Relaxed structures from a DFT study of a neutral N atom on Si's site in H-covered Si(001)-2×1, strained by −1.5% in its plane

They can include metastable forms and reference structures, such as a clean host or a free molecule. Learned potentials proposed many of the starting structures, and made any amorphous part.

A slab (H48NSi223, net moment 1 μB), relaxed in r2SCAN+rVV10 with the first 64 atoms held:
272
Lattice="15.1441 0 0 0 15.1441 0 0 0 32.5" pbc="T T F"
H 1.122 1.893 6
H 2.664 1.893 6
H 4.908 1.893 6
H 6.45 1.893 6
H 8.694 1.893 6
H 10.236 1.893 6
H 12.48 1.893 6
H 14.022 1.893 6
H 1.122 5.679 6
H 2.664 5.679 6
H 4.908 5.679 6
H 6.45 5.679 6
H 8.694 5.679 6
H 10.236 5.679 6
H 12.48 5.679 6
H 14.022 5.679 6
H 1.122 9.465 6
H 2.664 9.465 6
H 4.908 9.465 6
H 6.45 9.465 6
H 8.694 9.465 6
H 10.236 9.465 6
H 12.48 9.465 6
H 14.022 9.465 6
H 1.122 13.251 6
H 2.664 13.251 6
H 4.908 13.251 6
H 6.45 13.251 6
H 8.694 13.251 6
H 10.236 13.251 6
H 12.48 13.251 6
H 14.022 13.251 6
Si 0 1.893 6.98
Si 3.786 1.893 6.98
Si 7.572 1.893 6.98
Si 11.358 1.893 6.98
Si 0 5.679 6.98
Si 3.786 5.679 6.98
Si 7.572 5.679 6.98
Si 11.358 5.679 6.98
Si 0 9.465 6.98
Si 3.786 9.465 6.98
Si 7.572 9.465 6.98
Si 11.358 9.465 6.98
Si 0 13.251 6.98
Si 3.786 13.251 6.98
Si 7.572 13.251 6.98
Si 11.358 13.251 6.98
Si 0 0 8.354
Si 3.786 0 8.354
Si 7.572 0 8.354
Si 11.358 0 8.354
Si 0 3.786 8.354
Si 3.786 3.786 8.354
Si 7.572 3.786 8.354
Si 11.358 3.786 8.354
Si 0 7.572 8.354
Si 3.786 7.572 8.354
Si 7.572 7.572 8.354
Si 11.358 7.572 8.354
Si 0 11.358 8.354
Si 3.786 11.358 8.354
Si 7.572 11.358 8.354
Si 11.358 11.358 8.354
Si 1.891 0 9.722
Si 5.679 0.002 9.729
Si 9.467 0 9.722
Si 13.251 0.007 9.737
Si 1.893 3.786 9.721
Si 5.679 3.786 9.728
Si 9.466 3.786 9.721
Si 13.251 3.787 9.729
Si 1.892 7.57 9.722
Si 5.679 7.571 9.728
Si 9.466 7.57 9.722
Si 13.251 7.571 9.731
Si 1.892 11.357 9.722
Si 5.679 11.358 9.728
Si 9.466 11.357 9.722
Si 13.251 11.357 9.732
Si 1.89 1.894 11.092
Si 5.679 1.896 11.106
Si 9.468 1.894 11.092
Si 13.251 1.905 11.119
Si 1.892 5.677 11.092
Si 5.679 5.677 11.104
Si 9.466 5.677 11.092
Si 13.251 5.676 11.108
Si 1.891 9.462 11.092
Si 5.679 9.463 11.103
Si 9.467 9.462 11.092
Si 13.251 9.462 11.11
Si 1.888 13.251 11.09
Si 5.679 13.252 11.102
Si 9.47 13.251 11.09
Si 13.251 13.251 11.107
Si 0.014 1.906 12.485
Si 3.775 1.896 12.469
Si 7.583 1.896 12.469
Si 11.344 1.907 12.485
Si 0.008 5.674 12.475
Si 3.778 5.677 12.47
Si 7.58 5.676 12.47
Si 11.35 5.675 12.475
Si 0.009 9.458 12.477
Si 3.778 9.462 12.468
Si 7.58 9.462 12.468
Si 11.349 9.459 12.477
Si 0.006 13.247 12.477
Si 11.352 13.248 12.477
Si 3.775 13.254 12.465
Si 7.583 13.254 12.465
Si 0.01 0.003 13.843
Si 3.772 0.003 13.839
Si 7.586 0.002 13.839
Si 11.348 0.004 13.843
Si 3.77 3.786 13.847
Si 7.588 3.786 13.847
Si 3.776 7.569 13.843
Si 7.582 7.568 13.843
Si 3.77 11.36 13.833
Si 7.589 11.36 13.833
Si 0.027 3.799 13.873
Si 11.331 3.799 13.873
Si 0.014 7.562 13.852
Si 11.344 7.563 13.852
Si 0.011 11.35 13.851
Si 11.347 11.35 13.851
Si 1.891 0.009 15.236
Si 5.679 0.006 15.183
Si 9.467 0.009 15.236
Si 5.679 3.779 15.185
Si 13.251 3.779 15.204
Si 1.899 7.562 15.247
Si 5.679 7.569 15.192
Si 9.459 7.562 15.247
Si 13.251 7.555 15.198
Si 13.251 11.336 15.206
Si 1.898 11.353 15.242
Si 5.679 11.37 15.168
Si 9.46 11.353 15.242
Si 13.251 15.139 15.195
Si 1.917 3.813 15.283
Si 9.441 3.813 15.283
Si 5.679 5.665 16.548
Si 5.679 9.483 16.525
Si 5.679 13.257 16.54
Si 1.893 1.895 16.632
Si 5.679 1.893 16.555
Si 9.465 1.895 16.632
Si 13.251 1.883 16.567
Si 13.251 5.667 16.57
Si 13.251 9.435 16.574
Si 1.896 9.452 16.621
Si 9.462 9.452 16.621
Si 13.251 13.241 16.552
Si 1.887 13.256 16.609
Si 9.471 13.256 16.609
Si 1.943 5.712 16.692
Si 9.415 5.713 16.692
Si 3.835 9.465 17.944
Si 7.523 9.465 17.943
Si 3.815 13.273 17.937
Si 7.543 13.273 17.937
Si 3.824 1.907 17.964
Si 7.535 1.908 17.964
Si 11.393 1.875 17.975
Si 15.11 1.875 17.975
Si 11.382 5.657 17.971
Si 15.12 5.658 17.971
Si 11.38 9.433 17.969
Si 15.123 9.433 17.969
Si 11.393 13.234 17.955
Si 15.109 13.235 17.955
Si 3.906 5.741 18.05
Si 7.453 5.741 18.05
Si 3.833 0.008 19.326
Si 7.525 0.008 19.326
Si 0.024 7.536 19.345
Si 11.334 7.536 19.345
Si 11.408 11.337 19.323
Si 15.094 11.337 19.323
Si 3.83 11.371 19.284
Si 7.528 11.371 19.284
Si 11.411 15.116 19.341
Si 15.091 15.116 19.341
Si 3.848 3.792 19.354
Si 7.51 3.792 19.354
Si 11.401 3.765 19.351
Si 15.101 3.765 19.351
Si 4.133 7.674 19.429
Si 7.225 7.674 19.429
N 5.679 7.968 20.367
Si 1.903 3.756 20.627
Si 9.455 3.756 20.627
Si 2.046 7.523 20.593
Si 9.312 7.523 20.593
Si 1.9 11.328 20.58
Si 9.459 11.328 20.579
Si 1.894 15.118 20.607
Si 9.464 15.118 20.607
Si 5.679 11.302 20.725
Si 5.679 3.76 20.832
Si 13.251 3.752 20.815
Si 13.251 7.539 20.792
Si 13.251 11.322 20.793
Si 5.679 15.12 20.783
Si 13.251 15.087 20.818
Si 5.679 9.17 21.758
Si 1.875 9.414 21.892
Si 9.483 9.414 21.892
Si 1.899 13.213 21.929
Si 9.459 13.213 21.929
Si 1.894 1.855 21.961
Si 9.464 1.855 21.961
Si 1.931 5.643 21.969
Si 9.427 5.643 21.969
Si 5.679 13.197 22.147
Si 13.251 1.842 22.209
Si 5.679 1.852 22.236
Si 13.251 5.653 22.212
Si 13.251 9.43 22.201
Si 13.251 13.184 22.236
Si 5.679 5.503 22.394
Si 3.768 9.296 23.23
Si 7.59 9.295 23.23
Si 0.119 9.409 23.429
Si 11.24 9.41 23.429
Si 3.709 13.191 23.408
Si 7.649 13.191 23.408
Si 0.099 1.832 23.463
Si 3.675 1.829 23.481
Si 7.683 1.829 23.48
Si 11.26 1.832 23.464
Si 0.115 5.642 23.453
Si 3.668 5.578 23.542
Si 7.69 5.577 23.542
Si 11.244 5.642 23.454
Si 0.134 13.176 23.466
Si 11.224 13.176 23.465
Si 3.248 11.204 24.532
Si 8.11 11.203 24.531
Si 0.652 3.731 24.708
Si 10.706 3.732 24.708
Si 0.722 7.536 24.686
Si 3.119 7.546 24.656
Si 8.239 7.546 24.656
Si 10.636 7.537 24.685
Si 0.832 11.266 24.651
Si 10.526 11.266 24.651
Si 0.706 15.077 24.701
Si 3.105 15.055 24.696
Si 8.254 15.054 24.696
Si 10.652 15.077 24.701
Si 3.044 3.685 24.765
Si 8.315 3.685 24.765
H 3.837 11.155 25.903
H 7.521 11.154 25.903
H 3.699 7.671 26.026
H 7.659 7.671 26.026
H 0.052 3.751 26.075
H 11.306 3.751 26.075
H 0.176 7.563 26.074
H 11.182 7.564 26.074
H 0.362 11.251 26.069
H 10.996 11.251 26.069
H 0.152 15.077 26.087
H 3.671 15.051 26.077
H 7.687 15.05 26.077
H 11.206 15.077 26.087
H 3.593 3.673 26.152
H 7.764 3.673 26.152

A slab (H48NSi223, net moment 1 μB), relaxed in r2SCAN+rVV10 with the first 64 atoms held:
272
Lattice="15.1441 0 0 0 15.1441 0 0 0 32.5" pbc="T T F"
H 1.122 1.893 6
H 2.664 1.893 6
H 4.908 1.893 6
H 6.45 1.893 6
H 8.694 1.893 6
H 10.236 1.893 6
H 12.48 1.893 6
H 14.022 1.893 6
H 1.122 5.679 6
H 2.664 5.679 6
H 4.908 5.679 6
H 6.45 5.679 6
H 8.694 5.679 6
H 10.236 5.679 6
H 12.48 5.679 6
H 14.022 5.679 6
H 1.122 9.465 6
H 2.664 9.465 6
H 4.908 9.465 6
H 6.45 9.465 6
H 8.694 9.465 6
H 10.236 9.465 6
H 12.48 9.465 6
H 14.022 9.465 6
H 1.122 13.251 6
H 2.664 13.251 6
H 4.908 13.251 6
H 6.45 13.251 6
H 8.694 13.251 6
H 10.236 13.251 6
H 12.48 13.251 6
H 14.022 13.251 6
Si 0 1.893 6.98
Si 3.786 1.893 6.98
Si 7.572 1.893 6.98
Si 11.358 1.893 6.98
Si 0 5.679 6.98
Si 3.786 5.679 6.98
Si 7.572 5.679 6.98
Si 11.358 5.679 6.98
Si 0 9.465 6.98
Si 3.786 9.465 6.98
Si 7.572 9.465 6.98
Si 11.358 9.465 6.98
Si 0 13.251 6.98
Si 3.786 13.251 6.98
Si 7.572 13.251 6.98
Si 11.358 13.251 6.98
Si 0 0 8.354
Si 3.786 0 8.354
Si 7.572 0 8.354
Si 11.358 0 8.354
Si 0 3.786 8.354
Si 3.786 3.786 8.354
Si 7.572 3.786 8.354
Si 11.358 3.786 8.354
Si 0 7.572 8.354
Si 3.786 7.572 8.354
Si 7.572 7.572 8.354
Si 11.358 7.572 8.354
Si 0 11.358 8.354
Si 3.786 11.358 8.354
Si 7.572 11.358 8.354
Si 11.358 11.358 8.354
Si 1.897 0.009 9.728
Si 5.678 0.002 9.727
Si 9.466 0.002 9.72
Si 13.248 0.007 9.733
Si 1.895 3.787 9.723
Si 5.679 3.787 9.727
Si 9.465 3.787 9.72
Si 13.249 3.787 9.729
Si 1.895 7.571 9.723
Si 5.679 7.571 9.727
Si 9.465 7.571 9.72
Si 13.249 7.571 9.729
Si 1.896 11.349 9.728
Si 5.678 11.356 9.727
Si 9.466 11.356 9.72
Si 13.248 11.351 9.733
Si 1.906 1.906 11.108
Si 5.678 1.896 11.102
Si 9.466 1.896 11.09
Si 13.24 1.903 11.116
Si 1.898 5.679 11.095
Si 5.682 5.679 11.103
Si 9.463 5.679 11.09
Si 13.246 5.679 11.105
Si 1.906 9.452 11.108
Si 5.678 9.462 11.102
Si 9.465 9.462 11.09
Si 13.239 9.455 11.116
Si 1.892 13.251 11.085
Si 5.678 13.251 11.097
Si 9.465 13.251 11.084
Si 13.249 13.251 11.098
Si 0.006 1.899 12.468
Si 3.8 1.919 12.497
Si 7.579 1.893 12.464
Si 11.333 1.915 12.492
Si 0.006 5.679 12.464
Si 3.787 5.679 12.475
Si 7.58 5.679 12.472
Si 11.344 5.679 12.474
Si 3.8 9.439 12.497
Si 11.333 9.444 12.492
Si 0.006 9.459 12.468
Si 7.579 9.465 12.464
Si 0.005 13.251 12.463
Si 3.778 13.251 12.461
Si 7.579 13.251 12.458
Si 11.349 13.251 12.463
Si 0.009 0.001 13.833
Si 3.774 0.002 13.833
Si 11.342 0.002 13.834
Si 0.01 3.792 13.84
Si 7.584 3.782 13.84
Si 0.01 7.566 13.84
Si 7.584 7.576 13.84
Si 0.009 11.356 13.833
Si 3.774 11.357 13.833
Si 7.583 11.359 13.829
Si 11.343 11.357 13.834
Si 7.583 15.143 13.829
Si 3.816 3.823 13.89
Si 11.312 3.816 13.881
Si 3.816 7.536 13.89
Si 11.312 7.542 13.88
Si 1.891 0.002 15.225
Si 5.68 0 15.176
Si 9.461 0.001 15.226
Si 13.247 0.002 15.181
Si 1.899 3.792 15.231
Si 13.243 3.792 15.187
Si 1.899 7.567 15.23
Si 13.243 7.566 15.187
Si 1.891 11.356 15.225
Si 5.68 11.359 15.176
Si 9.461 11.358 15.226
Si 13.248 11.356 15.181
Si 5.741 3.844 15.263
Si 9.412 3.835 15.296
Si 5.741 7.514 15.263
Si 9.412 7.524 15.295
Si 5.683 1.895 16.532
Si 13.245 1.896 16.543
Si 5.683 9.463 16.532
Si 13.245 9.462 16.543
Si 5.676 13.251 16.536
Si 13.247 13.251 16.539
Si 1.892 1.896 16.605
Si 9.459 1.897 16.601
Si 1.935 5.679 16.608
Si 13.196 5.679 16.55
Si 1.892 9.463 16.605
Si 9.459 9.461 16.601
Si 1.889 13.251 16.601
Si 9.461 13.251 16.604
Si 5.951 5.679 16.747
Si 9.206 5.679 16.774
Si 3.821 1.9 17.937
Si 11.385 1.901 17.945
Si 15.108 1.895 17.943
Si 7.535 1.998 17.93
Si 3.912 5.679 17.942
N 7.538 5.68 17.939
Si 11.287 5.679 17.945
Si 15.105 5.679 17.935
Si 7.535 9.36 17.93
Si 3.822 9.458 17.936
Si 11.385 9.457 17.945
Si 15.107 9.463 17.943
Si 3.815 13.251 17.936
Si 7.533 13.251 17.935
Si 11.388 13.251 17.942
Si 15.107 13.251 17.94
Si 7.525 4.062 19.111
Si 7.525 7.297 19.111
Si 3.831 0.004 19.303
Si 11.405 0.002 19.311
Si 15.093 0 19.31
Si 7.52 0.05 19.29
Si 3.828 3.795 19.308
Si 11.402 3.796 19.318
Si 15.091 3.792 19.309
Si 3.828 7.563 19.308
Si 11.402 7.562 19.318
Si 15.091 7.566 19.309
Si 7.52 11.308 19.29
Si 3.831 11.354 19.302
Si 11.404 11.355 19.311
Si 15.093 11.358 19.31
Si 9.409 3.85 20.502
Si 9.409 7.508 20.502
Si 1.891 0.002 20.582
Si 9.453 0.006 20.57
Si 1.887 3.793 20.583
Si 1.887 7.565 20.583
Si 1.891 11.356 20.582
Si 9.452 11.352 20.569
Si 5.729 3.85 20.68
Si 5.729 7.509 20.68
Si 5.683 0.01 20.753
Si 13.251 -0.001 20.777
Si 13.252 3.793 20.777
Si 13.252 7.565 20.777
Si 5.683 11.349 20.753
Si 13.25 11.359 20.777
Si 1.883 1.899 21.914
Si 9.412 1.935 21.851
Si 1.887 5.679 21.928
Si 9.468 5.679 21.918
Si 9.412 9.423 21.851
Si 1.883 9.459 21.914
Si 1.895 13.251 21.918
Si 9.454 13.251 21.907
Si 5.702 1.937 22.104
Si 5.702 9.422 22.104
Si 13.248 1.898 22.175
Si 5.672 5.679 22.159
Si 13.253 5.679 22.192
Si 13.248 9.461 22.175
Si 5.684 13.251 22.151
Si 13.256 13.251 22.187
Si 0.102 1.896 23.433
Si 3.703 1.917 23.377
Si 7.661 1.907 23.396
Si 11.217 1.919 23.362
Si 0.105 5.679 23.444
Si 3.685 5.679 23.422
Si 7.666 5.679 23.412
Si 11.251 5.679 23.432
Si 3.703 9.441 23.378
Si 11.217 9.439 23.362
Si 0.101 9.463 23.433
Si 7.661 9.451 23.396
Si 0.116 13.251 23.438
Si 3.698 13.251 23.408
Si 7.665 13.251 23.412
Si 11.246 13.251 23.416
Si 3.131 0.018 24.632
Si 8.247 0.011 24.636
Si 10.642 0.023 24.619
Si 3.131 11.341 24.632
Si 8.247 11.347 24.636
Si 10.642 11.335 24.619
Si 0.727 0.006 24.665
Si 0.706 3.783 24.676
Si 3.106 3.782 24.658
Si 8.251 3.788 24.656
Si 10.648 3.782 24.656
Si 0.706 7.575 24.677
Si 3.105 7.577 24.658
Si 8.251 7.57 24.656
Si 10.648 7.577 24.656
Si 0.727 11.352 24.666
H 3.699 0.031 26.013
H 7.693 0.029 26.022
H 11.212 0.071 25.998
H 3.677 3.768 26.037
H 7.686 3.78 26.038
H 11.216 3.751 26.036
H 3.677 7.59 26.037
H 7.686 7.578 26.037
H 11.217 7.608 26.036
H 3.7 11.327 26.012
H 7.693 11.328 26.022
H 11.211 11.287 25.998
H 0.193 0.008 26.059
H 0.159 3.778 26.065
H 0.158 7.58 26.065
H 0.194 11.35 26.06

A slab (H48NSi223, net moment 1 μB), relaxed in r2SCAN+rVV10 with the first 64 atoms held:
272
Lattice="15.1441 0 0 0 15.1441 0 0 0 32.5" pbc="T T F"
H 1.122 1.893 6
H 2.664 1.893 6
H 4.908 1.893 6
H 6.45 1.893 6
H 8.694 1.893 6
H 10.236 1.893 6
H 12.48 1.893 6
H 14.022 1.893 6
H 1.122 5.679 6
H 2.664 5.679 6
H 4.908 5.679 6
H 6.45 5.679 6
H 8.694 5.679 6
H 10.236 5.679 6
H 12.48 5.679 6
H 14.022 5.679 6
H 1.122 9.465 6
H 2.664 9.465 6
H 4.908 9.465 6
H 6.45 9.465 6
H 8.694 9.465 6
H 10.236 9.465 6
H 12.48 9.465 6
H 14.022 9.465 6
H 1.122 13.251 6
H 2.664 13.251 6
H 4.908 13.251 6
H 6.45 13.251 6
H 8.694 13.251 6
H 10.236 13.251 6
H 12.48 13.251 6
H 14.022 13.251 6
Si 0 1.893 6.98
Si 3.786 1.893 6.98
Si 7.572 1.893 6.98
Si 11.358 1.893 6.98
Si 0 5.679 6.98
Si 3.786 5.679 6.98
Si 7.572 5.679 6.98
Si 11.358 5.679 6.98
Si 0 9.465 6.98
Si 3.786 9.465 6.98
Si 7.572 9.465 6.98
Si 11.358 9.465 6.98
Si 0 13.251 6.98
Si 3.786 13.251 6.98
Si 7.572 13.251 6.98
Si 11.358 13.251 6.98
Si 0 0 8.354
Si 3.786 0 8.354
Si 7.572 0 8.354
Si 11.358 0 8.354
Si 0 3.786 8.354
Si 3.786 3.786 8.354
Si 7.572 3.786 8.354
Si 11.358 3.786 8.354
Si 0 7.572 8.354
Si 3.786 7.572 8.354
Si 7.572 7.572 8.354
Si 11.358 7.572 8.354
Si 0 11.358 8.354
Si 3.786 11.358 8.354
Si 7.572 11.358 8.354
Si 11.358 11.358 8.354
Si 1.894 0.006 9.725
Si 13.251 0.004 9.73
Si 1.895 3.792 9.725
Si 5.679 3.788 9.726
Si 9.465 3.788 9.72
Si 13.25 3.791 9.731
Si 1.894 7.575 9.724
Si 5.679 7.572 9.727
Si 9.465 7.572 9.721
Si 13.25 7.575 9.73
Si 1.897 11.346 9.731
Si 13.247 11.347 9.736
Si 5.677 11.356 9.727
Si 9.467 11.356 9.721
Si 5.677 15.142 9.724
Si 9.466 15.142 9.718
Si 1.896 1.903 11.099
Si 5.675 1.892 11.094
Si 9.469 1.892 11.083
Si 13.25 1.901 11.108
Si 1.897 5.687 11.097
Si 5.681 5.681 11.102
Si 9.463 5.681 11.09
Si 13.247 5.686 11.108
Si 1.91 9.451 11.118
Si 5.677 9.463 11.104
Si 9.466 9.463 11.092
Si 13.235 9.452 11.127
Si 1.891 13.25 11.085
Si 5.677 13.25 11.098
Si 9.466 13.25 11.086
Si 13.251 13.249 11.098
Si 7.578 1.882 12.447
Si 0.007 1.911 12.476
Si 3.787 1.905 12.477
Si 11.346 1.9 12.472
Si 0.007 5.691 12.47
Si 3.787 5.688 12.477
Si 7.58 5.678 12.469
Si 11.343 5.686 12.476
Si 3.806 9.434 12.512
Si 11.325 9.436 12.508
Si 0.006 9.467 12.476
Si 7.578 9.47 12.463
Si 3.776 13.248 12.461
Si 7.579 13.248 12.461
Si 11.352 13.246 12.462
Si 0.006 13.258 12.466
Si 0.01 0.011 13.836
Si 3.77 -0.001 13.829
Si 7.583 3.767 13.816
Si 11.34 3.799 13.846
Si 7.584 7.581 13.834
Si 0.009 11.367 13.84
Si 3.775 11.358 13.84
Si 7.582 11.359 13.837
Si 11.34 11.357 13.842
Si 7.583 15.141 13.828
Si 11.35 15.142 13.829
Si 0.012 3.809 13.852
Si 3.789 3.806 13.854
Si 3.834 7.534 13.916
Si 11.294 7.536 13.909
Si 0.011 7.577 13.852
Si 1.892 0.017 15.228
Si 13.249 0.017 15.184
Si 1.904 3.814 15.239
Si 5.707 3.8 15.198
Si 9.444 3.784 15.229
Si 13.243 3.814 15.194
Si 1.905 7.586 15.241
Si 13.238 7.584 15.196
Si 9.459 11.35 15.236
Si 1.892 11.372 15.233
Si 5.679 11.353 15.186
Si 13.247 11.372 15.188
Si 5.675 15.133 15.17
Si 9.468 15.13 15.217
Si 5.772 7.503 15.293
Si 9.379 7.509 15.327
Si 5.678 1.885 16.52
Si 13.247 1.914 16.544
Si 5.676 13.252 16.544
Si 13.248 13.269 16.547
Si 1.894 1.914 16.606
Si 9.464 1.882 16.585
Si 1.964 5.707 16.623
Si 13.178 5.705 16.564
Si 1.895 9.484 16.619
Si 5.688 9.466 16.558
Si 9.449 9.463 16.628
Si 13.243 9.483 16.555
Si 1.89 13.27 16.61
Si 9.461 13.251 16.61
Si 6.008 5.584 16.696
Si 9.154 5.575 16.725
N 7.569 5.284 17.604
Si 3.825 1.924 17.936
Si 11.382 1.924 17.94
Si 15.11 1.924 17.944
Si 7.537 1.955 17.914
Si 11.24 5.7 17.949
Si 15.109 5.716 17.939
Si 3.817 13.277 17.947
Si 7.534 13.299 17.945
Si 11.387 13.275 17.95
Si 15.108 13.276 17.948
Si 3.97 5.712 17.952
Si 3.823 9.491 17.956
Si 7.532 9.508 17.97
Si 11.382 9.489 17.959
Si 15.107 9.494 17.955
Si 7.547 4.057 18.969
Si 3.831 0.035 19.31
Si 11.4 0.034 19.312
Si 15.093 0.03 19.313
Si 7.516 0.065 19.303
Si 3.83 3.827 19.303
Si 11.407 3.823 19.314
Si 15.095 3.827 19.305
Si 3.851 7.604 19.333
Si 11.379 7.597 19.326
Si 15.092 7.603 19.326
Si 3.834 11.39 19.325
Si 7.521 11.413 19.335
Si 11.405 11.389 19.329
Si 15.094 11.389 19.327
Si 7.501 7.701 19.421
Si 9.393 3.932 20.454
Si 1.889 0.038 20.588
Si 9.452 0.063 20.577
Si 1.89 3.838 20.579
Si 5.758 3.939 20.625
Si 1.896 7.61 20.594
Si 9.46 7.65 20.625
Si 1.893 11.395 20.601
Si 9.464 11.42 20.606
Si 13.247 0.043 20.774
Si 5.678 0.063 20.766
Si 13.256 3.837 20.771
Si 13.238 7.608 20.782
Si 5.66 7.669 20.832
Si 5.675 11.418 20.793
Si 13.25 11.401 20.795
Si 9.394 2.019 21.819
Si 1.878 1.944 21.907
Si 1.889 5.721 21.933
Si 9.455 5.737 21.917
Si 1.899 9.505 21.942
Si 1.893 13.293 21.934
Si 9.461 13.323 21.934
Si 9.464 9.544 21.966
Si 5.712 2.024 22.071
Si 13.245 1.946 22.166
Si 5.679 5.739 22.164
Si 13.249 5.721 22.192
Si 13.245 9.505 22.197
Si 5.667 9.555 22.236
Si 5.676 13.319 22.187
Si 13.251 13.306 22.194
Si 11.202 1.996 23.331
Si 0.097 1.947 23.427
Si 3.709 1.986 23.354
Si 7.658 1.978 23.38
Si 0.102 5.725 23.443
Si 3.687 5.729 23.426
Si 7.667 5.741 23.425
Si 11.244 5.733 23.427
Si 0.103 9.509 23.444
Si 0.107 13.31 23.444
Si 3.684 13.305 23.439
Si 7.669 13.312 23.438
Si 11.252 13.326 23.44
Si 3.671 9.534 23.474
Si 7.672 9.537 23.47
Si 11.26 9.536 23.468
Si 3.135 0.095 24.627
Si 8.244 0.091 24.632
Si 10.638 0.114 24.61
Si 0.73 0.068 24.665
Si 0.702 3.83 24.675
Si 3.101 3.832 24.656
Si 8.252 3.845 24.659
Si 10.648 3.839 24.655
Si 0.698 7.616 24.686
Si 3.098 7.617 24.685
Si 8.259 7.625 24.683
Si 10.658 7.625 24.678
Si 0.675 11.413 24.687
Si 3.072 11.43 24.705
Si 8.27 11.435 24.704
Si 10.671 11.44 24.701
H 3.702 0.122 26.008
H 7.693 0.131 26.019
H 11.213 0.197 25.985
H 3.674 3.801 26.034
H 7.683 3.82 26.039
H 11.227 3.785 26.029
H 0.201 0.075 26.061
H 0.152 3.82 26.063
H 0.141 7.61 26.071
H 3.655 7.595 26.069
H 7.705 7.6 26.069
H 11.215 7.592 26.063
H 0.103 11.409 26.065
H 3.629 11.435 26.09
H 7.711 11.449 26.087
H 11.23 11.458 26.085
